First-principles data

| Compound | Space group | Method | Remark | ΔEf [eV per atom] |
|---|---|---|---|---|
| In5GaPAs5 | P3m1, #156 | BLYP | doubtful: it includes the strain energy of another functional's geometry | -0.25 |